## BN (P63/mmc), layered hexagonal structure, in shear on (10-10) along [-12-10], other stresses relaxed
r2SCAN+rVV10 results
gap between the layers (at 0% shear strain): 3.263 Å
gap between the layers (at 1.4% shear strain): 3.263 Å